DFT results

monoclinic Sn3GeS4Se2Te2 (space group Cm) | DFT-LDA (remark: doubtful: it includes the strain energy of another functional's geometry) | formation energy referenced to the Pm phases of Ge2S2SeTe and Sn2S2SeTe: 17.31 meV/atom